Simulation summary

monoclinic hafnia (-2.25% biaxial (001) strain at constant perpendicular cell length) was studied in DFT (LDA), where its CBM effective mass equals 1.08 m₀.
zirconium trisulfide in No. 63 (+1.5% [001] uniaxial strain) was studied in HSE06+D3, where its CBM effective mass equals 0.74 m₀.
Within r2SCAN+D3(BJ), WMo2Se6 in P-6m2 (+3% biaxial strain in the (0001) plane, other dimensions held) is found to have a CBM effective mass of 0.65 m₀.
GeSc$_{4}$Se$_{7}$ in No. 164 was studied in r2SCAN+rVV10, where its CBM effective mass equals 0.90 m₀.